Computed values

Within PBEsol, tetragonal Ti2Pt3Ga (#123) is found to have a calculated band gap of 0.00 eV.